compound, symmetry, system, functional, remark, substitution energy [eV]
Al2GaInN4, "Pm, No. 6", "point defect Mg_Ga, 1 in 4", PBEsol, -, 1.2
HgMgS2, "R3m, No. 160", "point defect As_S (next to 1 Hg and 3 Mg), 1 in 14", PBEsol, doubtful: it includes the strain energy of another functional's geometry, 2.9
Mo4W2TaTi, "R-3m, No. 166", "point defect Fe_Ti, 1 in 4", r2SCAN, doubtful: it includes the strain energy of another functional's geometry, 1.3
Sn3SiGe4, Cm, "Bi substituting for Sn (site 1 of 3), 1 in 12", PET-MAD-S 1.6 (machine-learned potential), -, 0.6